DFT results

crystal & space group & functional & calculated band gap [eV] \\
\hline
ordered In$_{0.25}$Al$_{0.75}$P$_{0.75}$Sb$_{0.25}$ & Cm, monoclinic & r²SCAN & 0.8 \\